{"formula": "BiHgF₅", "sg": "P3m1, no. 156", "xc": "G0W0 with spin-orbit coupling", "calculated band gap [eV]": 3.72}
{"formula": "RbCoO₂", "sg": "I4̄2d, no. 122", "xc": "r2SCAN+U", "calculated least direct gap [eV]": 1.34}